DFT results

With HSE06 ΔSCF on r2SCAN+rVV10 geometries, we obtain for a surface Cu atom (bonded to O, and to N of the adsorbate; 0.4 Å below the adsorbate-free surface's top heavy atom; one of 2 alike) beside intact adsorbed HfCp(NMe2)3 on pristine Cu$_{2}$O(111) (θ = 0.81 nm⁻²) (remark: its lab check passed, but had no case like this; another termination may be more stable; the surface is metastable, as it has a lower form; partly dissociated, with a bond stretched by over 18%; less sure for a transition metal in a compound) a core-level Cu 2p3/2 binding-energy shift (relative to the substrate's own line) of 0.21 eV.